| crystal | system | method | spin population summed over all Cd atoms [electrons] | spin population summed over all Ga atoms [electrons] | spin population summed over all N atoms [electrons] | spin population summed over all S atoms [electrons] |
|---|---|---|---|---|---|---|
| hexagonal GaN | Cd–S defect pair (CdGa–SN), +1 charge state, S = 1/2, symmetry close to C1 | r2SCAN on HSE06 geometries | 0.03 | -0.03 | 0.99 | 0.01 |